In3V4 (No. 191), cell parameters taken from Ti4In3 | AM05+SOC | calculated energy band gap 0.00 eV
Al6Zn2Au (No. 189) | PBEsol (remark: without LO-TO splitting) | maximum zone-center phonon frequency (no LO-TO splitting) 309 cm^-1
SnGe5 (P3m1), at 1.5 GPa | GFN1-xTB (tight binding) (remark: without LO-TO splitting) | maximum zone-center phonon frequency (no LO-TO splitting) 258 cm^-1
CdCu2SiS2Se2 (No. 42), P = 0.5 GPa | HSE06 | calculated energy band gap 1.91 eV